At the r2SCAN level, tetragonal BaY4Zn5 (#123) shows a resistivity × MFP, worst axis of 32.4 ×10⁻¹⁶ Ω m².

At the r2SCAN level, tetragonal Co5Pt4 (#139) shows a resistivity × MFP, worst axis of 11.7 ×10⁻¹⁶ Ω m² and a spin polarisation of the current of 65 %.

At the r2SCAN level, monoclinic FeCo3P4 (#6) shows a resistivity × MFP, worst axis of 33.1 ×10⁻¹⁶ Ω m² and a spin polarisation of the current of -15 %.

According to r2SCAN, hexagonal TaRuGa (#189) has a resistivity × MFP, worst axis of 52.8 ×10⁻¹⁶ Ω m².

According to r2SCAN, tetragonal Sc10Sn4N3 (#139) has a resistivity × MFP, worst axis of 53.1 ×10⁻¹⁶ Ω m².

At the r2SCAN level, hexagonal Y3MnIn3Ge2 (#189) shows a resistivity × MFP, worst axis of 43.4 ×10⁻¹⁶ Ω m².

According to r2SCAN, Hf3Zr3ZnBi2 (P-62m) has a resistivity × MFP, worst axis of 78.4 ×10⁻¹⁶ Ω m².

According to r2SCAN, tetragonal LaFe2P2 (#139) has a resistivity × MFP, worst axis of 31.6 ×10⁻¹⁶ Ω m².

At the r2SCAN level, monoclinic La3Pd7Ga4 (#12) shows a resistivity × MFP, worst axis of 32.2 ×10⁻¹⁶ Ω m².

At the r2SCAN level, orthorhombic Ti3CSb (#63) shows a resistivity × MFP, worst axis of 30.0 ×10⁻¹⁶ Ω m².

According to r2SCAN+rVV10, tetragonal Sr2Rh3PtBi4 (#115) has a resistivity × MFP, worst axis of 44.8 ×10⁻¹⁶ Ω m².

At the r2SCAN level, Mg2Pt2In (P4/mbm) shows a resistivity × MFP, worst axis of 21.3 ×10⁻¹⁶ Ω m².

At the r2SCAN level, rhombohedral Ba2Mg6ZnIn (#166) shows a resistivity × MFP, worst axis of 58.1 ×10⁻¹⁶ Ω m².

According to r2SCAN, CoNiB2 (Amm2) has a resistivity × MFP, worst axis of 19.6 ×10⁻¹⁶ Ω m².

According to r2SCAN+rVV10, monoclinic LiAg2Cl6 (#14) has a resistivity × MFP, worst axis of 175 ×10⁻¹⁶ Ω m².

According to r2SCAN, rhombohedral Sr2Pt7 (#166) has a resistivity × MFP, worst axis of 31.1 ×10⁻¹⁶ Ω m².

At the r2SCAN level, orthorhombic MnIr6Al5 (#65) shows a resistivity × MFP, worst axis of 27.5 ×10⁻¹⁶ Ω m² and a spin polarisation of the current of -4 %.

According to r2SCAN, monoclinic YNi2B2 (#15) has a resistivity × MFP, worst axis of 25.5 ×10⁻¹⁶ Ω m².

At the r2SCAN level, hexagonal MoFeP (#189) shows a resistivity × MFP, worst axis of 27.4 ×10⁻¹⁶ Ω m².

At the r2SCAN+U level, SrLaTi2O6 (I-42m) shows a resistivity × MFP, worst axis of 30.1 ×10⁻¹⁶ Ω m² and a spin polarisation of the current of 100 %.

According to r2SCAN, hexagonal LuPdSn (#189) has a resistivity × MFP, worst axis of 37.3 ×10⁻¹⁶ Ω m².

At the r2SCAN level, Sr2PdPt2 (Immm) shows a resistivity × MFP, worst axis of 47.8 ×10⁻¹⁶ Ω m².

According to r2SCAN, tetragonal CuSn4 (#139) has a resistivity × MFP, worst axis of 8.73 ×10⁻¹⁶ Ω m².

At the r2SCAN level, Fe4CoPtSi2 (P-4m2) shows a resistivity × MFP, worst axis of 15.9 ×10⁻¹⁶ Ω m² and a spin polarisation of the current of 100 %.